DFT results

vdW-DF-C09 run on SrMnNiAs2 [I-4m2], manganese-site cobalt, 1 of 5 replaced (remark: doubtful: it includes the strain energy of another functional's geometry) finished: substitution energy = 0.2 eV
MACE-MPA-0 (machine-learned potential) run on Ba2Ta2O7 [Cmcm], barium-site cesium (12-fold site), 1 of 8 replaced finished: substitution energy = 3.9 eV
r2SCAN run on Fe11Si5 [Pm-3m], silicon-site ruthenium (site 3 of 3), 1 of 10 replaced (remark: doubtful) finished: substitution energy = 0.7 eV
r2SCAN run on Pd5In6 [C2/m], palladium-site gold (site 3 of 3), 1 of 15 replaced (remark: doubtful) finished: substitution energy = 1.0 eV
PBEsol run on MnIr3 [P-6m2], manganese-site copper, 1 of 9 replaced finished: substitution energy = 1.6 eV
PET-MAD-S 1.6 (machine-learned potential) run on stannite CZGSe, zinc-site aluminum, 1 of 4 replaced finished: substitution energy = -0.1 eV
PBEsol run on Ba2Ag2Se3 [P-1], silver-site cadmium (site 2 of 2), 1 of 8 replaced finished: substitution energy = 0.5 eV
r2SCAN run on Ga4Al2N3P3 [R3], C substituting for N, 1 in 6 finished: substitution energy = 1.8 eV
r2SCAN run on YPd5Te [P4/mmm], yttrium-site lanthanum, 1 of 4 replaced finished: substitution energy = 0.5 eV
PBEsol run on Hf5FeSb2 [C2/c], Mo substituting for Fe, 1 in 4 finished: substitution energy = 0.9 eV
LDA run on Sn8Si7C [Cm], Pb substituting for Sn (site 2 of 8), 1 in 24 (remark: doubtful: it includes the strain energy of another functional's geometry) finished: substitution energy = 0.5 eV
vdW-DF-C09 run on BaPbTa2O6 [Cmmm], oxygen-site nitrogen (6-fold site), 1 of 18 replaced (remark: doubtful: it includes the strain energy of another functional's geometry) finished: substitution energy = 1.9 eV
HSE06 run on TiHf2NbO8 [Pmm2], Zr substituting for Hf (site 2 of 2), 1 in 4 (remark: doubtful: it includes the strain energy of another functional's geometry) finished: substitution energy = 0.1 eV
r²SCAN+D3(BJ)-ATM run on ordered W0.8Mo0.2S1.2Te0.8, sulfur-site bromine (site 2 of 6) in a sheet, 1 of 18 replaced (remark: doubtful: it includes the strain energy of another functional's geometry) finished: substitution energy = 1.6 eV
vdW-DF3-opt2 run on Ruddlesden-Popper strontium orthotitanate [I4/mmm], strontium-site cadmium, 1 of 10 replaced (remark: doubtful: it includes the strain energy of another functional's geometry) finished: substitution energy = 4.8 eV
rMS-RPBEl run on RbK2I3 [Immm], potassium-site barium, 1 of 10 replaced (remark: doubtful: it includes the strain energy of another functional's geometry) finished: substitution energy = 1.3 eV